| Crystal | Symmetry | Theory | ⟨dNN⟩ (Se site, 2-fold coordination) [Å] |
|---|---|---|---|
| SiSe2 | C2 | DFT (PBEsol) | 2.303 |
| Te8Se | C2 | DFT (PBEsol) | 2.689 |
| Ta3VSe10 | Cm | DFT (PBEsol) | 2.459 |